Simulation summary

Compound; Space group; Functional; Colour CIELAB (L*); Colour CIELAB (a*); Colour CIELAB (b*); Colour CIELAB (C*)
BaInSn6; Amm2; r²SCAN; 87; 0.00; 2; 2